Computed values

Compound  Symmetry  Case  Method  Remark  Result
alpha-quartz SiO2  -  Au(i) center  r²SCAN with HSE06 band edges  a lower state may be missing; a further charge may be stable  lowest thermodynamically stable charge state -1 e
SiCl4 adsorbate on Ge(111) with a complete Ge–H termination layer  -  coverage 0.80 per nm², intact  r²SCAN+rVV10  -  d_min(Cl_ads···H_surf), nonbonded 3.09 Å; largest change in d(Si–Cl) from the free to the adsorbed molecule 0.001 Å
wz-AlN:Li,P with 12.5% Li and 12.5% P as percentages of all cation sites  -  stress-free, one quasi-random Al36Li6P6N48 cell  r²SCAN  not checked against measurements  a 3.098 Å; c lattice parameter 4.954 Å
clean Si(001)-(2×1) apart from the reaction site  -  reaction SiH2Cl* → SiH2* + Cl* (decomposition of an adsorbed fragment; the group's Cl moves to a surface Si atom that is two bonds from its site, and its Si atom bonds to a surface Si atom that is bonded to its site) at neighbouring atoms of two dimers in one row (Si-SiH2Cl and Si-Cl), 2.36 nm² cell  RPBE//r²SCAN+rVV10  not checked against measurements  best-site reaction energy to the product, among the sites sampled -0.89 eV
the reaction SiH3OH* → SiH3* + OH* on W(110)  -  -  harmonic transition-state theory on r²SCAN+rVV10//rev-vdW-DF2  the same calculation in rev-vdW-DF2 missed its lab check on barriers; it probably has a faster way to split  lg(k_fwd/s⁻¹) at 200 °C 5.6; lg(k_fwd/s⁻¹) at 300 °C 6.8; lg(k_fwd/s⁻¹) at 400 °C 7.6; log10 of the backward rate constant in site⁻¹ s⁻¹ at 300 °C and unit coverages 5.7; log10 of the reaction probability per gas-surface collision at 300 °C 0.0
one Au atom on free-standing pristine monolayer WSe2 in the 1H phase, under 2% biaxial tension  -  -  r²SCAN+rVV10  not checked against measurements  permeation barrier across the sheet, referenced to the landing site 2.91 eV
aqueous conversion of [Cd(NH2OH)(H2O)5]²⁺ (octahedral, singlet, ligand bound by 1 amine N, protonated at O on N) to [Cd(NH2OH)(H2O)6]²⁺ (pentagonal bipyramidal, singlet, ligand bound by 1 amine N, protonated at O on N)  -  balanced by liquid water; ligand, in any protonation state: hydroxylamine  ωB97M-V/SMD//B3LYP-D4 with no outer waters  not checked against measurements  standard Gibbs energy change (ΔG°, 25 °C) 10.6 kJ mol⁻¹
BaIrIn2  Cmcm  r2SCAN structure, axes a < c < b  GGA-PBEsol  -  ballistic conductance per unit area across the (111) plane 0.405 ×10¹⁵ S/m²
M-phase (P21/c) ZrO2 (100) film with 3 layers of metal ions and vacuum on both sides  -  bare  HSE06 on r²SCAN+rVV10 geometries  not checked against measurements; the k-mesh can miss a band edge  bulk-referenced EA on the higher-vacuum-level side of the slab 3.47 eV; bulk-referenced electron affinity (lower-vacuum-level side) 2.23 eV
LaF3(0001) surface  -  reaction La(C2H5)3* → La vacancy + La(C2H5)3(g) at a top La atom (originally bonded to 9 F), 1.33 nm² cell  rev-vdW-DF2//r²SCAN+rVV10  not checked against measurements  ΔE_des of the etch product 3.34 eV
reaction C2H5F(g) + e⁻ → CH2F(g) + CH3⁻(g)  -  parent molecule: fluoroethane  CCSD(T)//ωB97X-D3(BJ)  not checked against measurements  thermochemical onset at 0 K 3.85 eV
wurtzite Ga0.75Sc0.25N with Al on 8.33% of the cation sites  -  stress-free, one quasi-random Ga32Sc12Al4N48 cell  DFT-LDA  -  a 3.235 Å; c lattice parameter 5.127 Å